According to DFT-r2SCAN, Ca2AgGe2Si in Fmmm, no. 69 has an elastic constant C44 of 28.0 GPa, an elastic constant C55 of 58.1 GPa and an elastic constant C66 of 28.4 GPa. At the DFT-r2SCAN level, Ti2Ta2C3 in C2/m, no. 12 shows a number of 3d electrons per titanium atom in filled states of 2.8, an occupied Ti 3d band center relative to the Fermi level of -2.80 eV, a number of 5d electrons per tantalum atom in filled states of 3.8, a number of 2p electrons per carbon atom in filled states of 3.4 and an occupied C 2p band center relative to the Fermi level of -4.34 eV. According to DFT-r2SCAN, Sc3CoAl3Ge2 in P-62m, no. 189 has an average volume per atom of 16.8 Å3/atom. According to DFT-r2SCAN, Ca2MgZn2 in Immm, no. 71 has an interband part of Im ε(ω) at a photon energy of 0.5 eV of 115, an interband part of Im ε(ω) at a photon energy of 0.75 eV of 61, an interband part of Im ε(ω) at a photon energy of 1 eV of 28, an interband part of Im ε(ω) at a photon energy of 1.25 eV of 16, an interband part of Im ε(ω) at a photon energy of 1.5 eV of 12 and an interband part of Im ε(ω) at a photon energy of 2 eV of 6.3.